Computed values

Q: What does DFT (PBEsol) give for S2 Se1 Te1 Zn4 (Pm, No. 6)?
A: The calculated band gap is 0.65 eV.

Q: What does hybrid DFT (HSE06) give for Ge1 Si1 Y1 (P-6m2, No. 187) (P-6m2 order with 33% unlike pairs) (remark: doubtful: it includes the strain energy of another functional's geometry)?
A: The energy of formation is -0.49 eV/atom.

Task: estimate the PET-OMat-S (machine-learned potential) result for Ca1 Cr1 Mn1 P2 (I-4m2, No. 119).
Answer: energy of formation -0.74 eV/atom

Task: estimate the DFT (PBEsol) result for Pb3SeSI2 (Cm).
Answer: energy of formation -0.64 eV/atom

Q: What does DFT (r2SCAN) give for V2FeGaN (P4/mmm)?
A: The density of states within about 0.2 eV of the Fermi level is 0.680 states/eV per atom, the spin polarisation near the Fermi level is -28.50 % and the largest spin moment on one atom is 2.293 μB.

Q: What does r²SCAN+rVV10 give for Mn1 Se1 (P-3m1, No. 164)?
A: The net moment is 0.00 μB/atom.

Q: What does DFT (PBEsol) give for Nb1 Rh1 (P2/m, No. 10)?
A: The reflectance at 589 nm is 61.64 %, the refractive index at 589 nm is 3.409, the extinction coefficient at 589 nm is 4.014, the refractive index at 193 nm is 1.040 and the extinction coefficient at 193 nm is 2.823.

Q: What does DFT (PBEsol) give for Co3 Mn5 V3 Zn1 (P3m1, No. 156) (on the lattice of Nb3Mn5Co3Zn) (remark: doubtful)?
A: The density of states within about 0.4 eV of the Fermi level is 1.330 states/eV per atom, the spin polarisation near the Fermi level is -4.39 % and the largest spin moment on one atom is 1.336 μB.